DFT results

an O vacancy with 2 La in place of 2 Hf beside it near the interface of amorphous HfO2 on amorphous SiO2, 2.7 Å into the amorphous HfO2 from interface 1 / r2SCAN meta-GGA (remark: one site in one model; shallow levels aren't counted; includes a wider rearrangement of the stack) / stable charge state at the a-HfO$_2$ VBM: 2 e / stable charge state with the Fermi level at the conduction band minimum of a-HfO$_2$: -1 e
near-interface oxygen vacancy in a-HfO$_2$/a-Al$_2$O$_3$, distance from interface 1 into the amorphous HfO$_2$: 1.9 Å / HISS (remark: one site in one model; shallow levels aren't counted; the defect moves or rebonds away from this site; a lower structure may be missing) / stable charge state at the a-HfO$_2$ VBM: 2 e / stable charge state with the Fermi level at the conduction band minimum of a-HfO$_2$: -2 e